Calculated properties

| Crystal | Method | Undoped carriers of each sign (900 K) [per cm³] |
|---|---|---|
| 2H-MoS2 | HSE06 with spin–orbit coupling | 2.1e+16 |